Mo$_4$S$_2$SeTe$_5$ (Pm) by GGA-PBE (remark: doubtful: it includes the strain energy of another functional's geometry) => formation energy from the elements -0.41 eV atom⁻¹
BiTeI, two-dimensional crystal, +1% in-plane biaxial strain by PBEsol+SOC (remark: doubtful: the k-points may have missed a band edge, or a crossing of bands) => computed band-gap energy 0.85 eV
BaCoF$_4$ (Cmc2$_1$), +1% (001) biaxial strain by MACE-MPA-0 (machine-learned potential) => E$_{strain}$ 0.669 meV/atom, mean in-plane normal stress in the tension-positive convention 0.656 GPa
2H-TaS2 (P63/mmc), at 6 GPa by optB88-vdW => lowest q = 0 optical phonon frequency ν$_{opt}$ (minus sign if imaginary) 26.80 cm-1
O1-NiO2 (P-3m1), +0.75% biaxial strain in the (0001) plane by r²SCAN+rVV10 => lowest q = 0 optical phonon frequency ν$_{opt}$ (minus sign if imaginary) 529.2 cm-1
TiGe (F$\bar{4}$3m) by GGA-PBE => density 4.011 g cm⁻³, nearest-neighbor distance averaged over all atoms 2.530 Å, lattice parameter along the a axis 5.843 Å, mean distance between the titanium site and the 4 closest atoms 2.530 Å [measured: TiGe (orthorhombic, Pmm2): density = 5.86 g/cm³]
cubic perovskite CaZrO$_3$, under 2.5 GPa pressure by GGA-PBEsol => bulk modulus B$_0$ 177 GPa [measured: CaZrO3 (GdFeO3-type perovskite, Pnma): bulk modulus = 154 GPa (isothermal, from high-pressure compression)]
Li$_2$TaOsO$_6$ (R3) by DFT-LDA => magnetic moment per atom 0.14 μB/atom
HfMoCN (R3m) by PET-OMat-S (machine-learned potential) => formation energy from the elements -0.80 eV atom⁻¹
MoCo$_2$ (Fd$\bar{3}$m) by LDA (VWN) => near-Fermi-level density of states (DOS, window half-width ≈ 0.2 eV) 1.774 states/eV per atom, spin polarisation of the electronic states near the Fermi level -19.28 %, highest spin moment of any atom 0.574 μ_B
MoWTe4, sheet by WC => conduction band minimum below the vacuum level 3.65 eV
Y$_2$FeAlO$_6$ (Fm$\bar{3}$m), at the lattice parameters of La$_2$FeAlO$_6$ by GGA-PBE => nearest-neighbor distance averaged over all atoms 2.052 Å, mean distance between the yttrium site and the 12 closest atoms 2.722 Å